Computed values

WC gives the (10-10) facet of In1 O1 Sr3 (P63/mmc, No. 194) (12.6 Å film) a DOS near EF (about ±0.2 eV) of 0.770 states/eV per atom. mBEEF predicts that NdNiSb2 (P4/nmm) has a DOS near EF (about ±0.2 eV) of 1.595 states/eV per atom, a spin polarisation of the electronic states near the Fermi level of 61.96 % and a highest spin moment of any atom of 3.085 μB. WC predicts that a (110)-oriented film of Hf5 In3 (about 11 Å thick ({100} on the underlying cubic axes)) has a DOS near EF (about ±0.2 eV) of 1.002 states/eV per atom. DFT (LDA) predicts that the (100) facet of Al1 In2 Sc5 (I4/mmm, No. 139) (4.5 Å film) has a DOS near EF (about ±0.2 eV) of 1.372 states/eV per atom. DFT (r2SCAN) predicts that the (001) facet of Fe5 Mn2 (P-1, No. 2) (12.3 Å film) has a DOS near EF (about ±0.2 eV) of 0.730 states/eV per atom and a highest spin moment of any atom of 4.092 μB. DFT (r2SCAN) gives Ag1 La1 Zn2 (Fm-3m, No. 225) a DOS near EF (about ±0.2 eV) of 0.402 states/eV per atom and a Fermi velocity averaged over the Fermi surface of 4.902 10⁵ m/s. DFT (r2SCAN) predicts that the (100) facet of Co1 Hf1 Si1 (P4/nmm, No. 129) (5.5 Å film) has a DOS near EF (about ±0.2 eV) of 0.933 states/eV per atom. DFT (PBEsol) predicts that the (11-20) facet of Co3 Cu4 (R3m, No. 160) (6.2 Å film) has a DOS near EF (about ±0.2 eV) of 0.791 states/eV per atom, a spin polarisation of the electronic states near the Fermi level of -59.05 % and a highest spin moment of any atom of 1.851 μB. HSE12s gives the (110) facet of Ir1 Ta8 (I4/mmm, No. 139) (20.5 Å film) a DOS near EF (about ±0.2 eV) of 0.782 states/eV per atom. DFT (PBEsol) predicts that the (010) surface of MgTi5N6 (C2/m) (4.5 Å film) (remark: doubtful) has a DOS near EF (about ±0.2 eV) of 0.326 states/eV per atom. hybrid DFT (HSE06) gives As4 La5 S1 (I4/mmm, No. 139) a DOS near EF (about ±0.2 eV) of 0.199 states/eV per atom. DFT (r2SCAN) predicts that the (10-10) facet of Al3 Pd2 Pt1 Zr3 (P-62m, No. 189) (11.9 Å film) has a DOS near EF (about ±0.2 eV) of 0.623 states/eV per atom. DFT (r2SCAN) predicts that B4 Ta1 W2 (Immm, No. 71) has a DOS near EF (about ±0.2 eV) of 0.290 states/eV per atom. hybrid DFT (HSE06) gives Al1 C1 Cr1 Ta1 (P-6m2, No. 187) a DOS near EF (about ±0.2 eV) of 0.302 states/eV per atom, a spin polarisation of the electronic states near the Fermi level of 45.35 % and a highest spin moment of any atom of 2.254 μB. hybrid DFT (HSE06) gives the (001) facet of Co1 Ir1 (I41/amd, No. 141) (9.3 Å film) a DOS near EF (about ±0.2 eV) of 0.528 states/eV per atom, a spin polarisation of the electronic states near the Fermi level of 1.94 % and a highest spin moment of any atom of 2.172 μB. DFT (PBEsol) gives the (110) facet of Mn1 Ti1 W2 (F-43m, No. 216) (8.6 Å film) a DOS near EF (about ±0.2 eV) of 0.939 states/eV per atom, a spin polarisation of the electronic states near the Fermi level of -11.34 % and a highest spin moment of any atom of 2.013 μB. hybrid DFT (HSE06) predicts that the (10-10) surface of MgCu2 (P63/mmc) (8.5 Å film) has a DOS near EF (about ±0.2 eV) of 0.302 states/eV per atom. hybrid DFT (HSE06) gives a (100) film of Ir2CoNi (about 7 Å thick, with Pt for the outermost Co) a DOS near EF (about ±0.2 eV) of 0.495 states/eV per atom, a spin polarisation of the electronic states near the Fermi level of 3.31 % and a highest spin moment of any atom of 2.210 μB. N12 gives the (110) facet of Hf3 Ru1 Zn2 (P4/mmm, No. 123) (9.1 Å film) a DOS near EF (about ±0.2 eV) of 0.764 states/eV per atom. HISS predicts that the (11-20) facet of As1 Bi1 Hf4 P2 (P-6m2, No. 187) (5.6 Å film) has a DOS near EF (about ±0.2 eV) of 0.202 states/eV per atom. DFT (r2SCAN) gives Cd4 Hg1 O5 (I4/m, No. 87) a DOS near EF (about ±0.2 eV) of 0.139 states/eV per atom. optPBE-vdW gives the (010) surface of Sr3MgIn (Cmcm) (11.0 Å film) a DOS near EF (about ±0.2 eV) of 0.809 states/eV per atom. DFT (LDA) predicts that a sheet of WReS3Se (Cm) (3 layers) has a DOS near EF (about ±0.2 eV) of 0.486 states/eV per atom. DFT (PBEsol) gives the (110) facet of Fe1 Mo1 V2 (Fm-3m, No. 225) (4.1 Å film) a DOS near EF (about ±0.2 eV) of 1.337 states/eV per atom. hybrid DFT (HSE06) predicts that the (110) facet of η-Mn3N2 (I4/mmm, No. 139) (7.9 Å film) (remark: not the ground state) has a DOS near EF (about ±0.2 eV) of 0.262 states/eV per atom, a spin polarisation of the electronic states near the Fermi level of 12.64 % and a highest spin moment of any atom of 4.050 μB. hybrid DFT (HSE06) predicts that the (001) surface of Pd4Ag5 (I4/mmm) (4.0 Å film) (remark: doubtful) has a DOS near EF (about ±0.2 eV) of 0.287 states/eV per atom. hybrid DFT (HSE06) gives the (101) surface of CaFe2Si2 (I4/mmm) (10.8 Å film) a DOS near EF (about ±0.2 eV) of 0.264 states/eV per atom, a spin polarisation of the electronic states near the Fermi level of 44.07 % and a highest spin moment of any atom of 2.659 μB. BEEF-vdW gives the (010) facet of Ca1 Ga2 Mg5 (Immm, No. 71) (12.6 Å film) (remark: doubtful) a DOS near EF (about ±0.2 eV) of 0.430 states/eV per atom. hybrid DFT (HSE06) gives the (110) facet of Heusler ZrCu2In (9.0 Å film) a DOS near EF (about ±0.2 eV) of 0.366 states/eV per atom. hybrid DFT (HSE06) gives SrCaAu2Ga2 (P-3m1) a DOS near EF (about ±0.2 eV) of 0.428 states/eV per atom. DFT (r2SCAN) predicts that the (101) facet of Au1 Ir1 Ti4 (P4/mmm, No. 123) (11.6 Å film) has a DOS near EF (about ±0.2 eV) of 0.651 states/eV per atom. v2-sregTM gives the (110) facet of Mo1 Zr5 (P4/mmm, No. 123) (9.3 Å film) a DOS near EF (about ±0.2 eV) of 1.288 states/eV per atom.